Computed values

YSc2InN4 (P2/m) / r2SCAN meta-GGA / atomic volume 12.6 Å³/atom